First-principles data

With r²SCAN+rVV10//rev-vdW-DF2, we obtain for SiCl3 adsorbed on the CH3-precovered Si-terminated NiSi2(111) surface (3.5 CH3/nm²) (surface cell area 1.15 nm²) (remark: the same calculation in rev-vdW-DF2 missed its lab check on clean surfaces) a formation energy (against HCl(g), SiH4(g) and H2(g)) of -3.29 eV and a change in adsorption energy from the clean surface (positive if weaker) of 0.21 eV.
Calculations on the reaction O-H* + (O)2SiH(NMe2)* → (O)3SiH* + HNMe2 (later ligand exchange; following O-H* + SiH(NMe2)3 → O-SiH(NMe2)2* + HNMe2 and then O-H* + O-SiH(NMe2)2* → (O)2SiH(NMe2)* + HNMe2; the grafted Si is bonded to two O of the surface) on hydroxylated α-Al2O3(0001), with 15.3 bridging OH per nm² (1.37 nm² cell) with HSE06-D3(BJ)//r²SCAN+rVV10 (remark: r2SCAN+rVV10 missed its lab check on barriers; a higher saddle may lie on the way; the by-product is still bonded) yield a reverse barrier (from the adsorbed products) of 0.91 eV.